Simulation summary

According to DFT (r2SCAN), the (150) surface of Ba3PtN in Cmcm has a surface energy of 0.25 J/m².
According to DFT (r2SCAN), CuP15 (0 1 1) in P-1 has a surface energy of 0.12 J/m².
According to DFT (r2SCAN), the (310) surface of Pb2TiOF6 in C2/m has a surface energy of 0.58 J/m².
According to DFT (r2SCAN), the (11-20) surface of TeO3 in R-3c has a surface energy of 1.40 J/m².
At the DFT (r2SCAN) level, Al2CS (1 1 2) in P-4m2 shows a surface energy of 1.46 J/m².
At the DFT (r2SCAN) level, Mg3Hf4Co4Cu3Sb7 (1 1 0) in Imm2 (ISPIN = 1) shows a surface energy of 1.47 J/m².
At the DFT (r2SCAN) level, ScZr2N2 (01-15) in R-3m shows a surface energy of 1.39 J/m².
At the DFT (r2SCAN) level, columbite-type MgNb2O6 (0 1 1) (remark: perhaps lowered by a distortion) shows a surface energy of 1.11 J/m².
At the r2SCAN+rVV10 level, the (100) surface of LiGdHg10Se4S8 in Pc shows a surface energy of 0.36 J/m².
At the DFT (r2SCAN) level, Co2OsGe2As4 (3 0 -2) in P2_1/c (ISPIN = 1) shows a surface energy of 1.26 J/m².
At the DFT (r2SCAN) level, Mn2FeAl (0 0 1) in Pmma shows a surface energy of 1.67 J/m².
According to DFT (r2SCAN), ZnTiNb2O8 (1 0 0) in P-4m2 has a surface energy of 0.85 J/m².
At the DFT (r2SCAN) level, LaCu16Ga8Al7Te32 (1 0 1) in P-4 shows a surface energy of 0.39 J/m².
According to DFT (r2SCAN), pyrochlore Gd2Hf2O7 (3 3 1) has a surface energy of 1.33 J/m².
At the DFT (r2SCAN) level, TlSnSbO6 (10-12) in P312 shows a surface energy of 1.11 J/m².
At the DFT (r2SCAN) level, Zr4As2O13 (0 0 1) in C2 shows a surface energy of 0.83 J/m².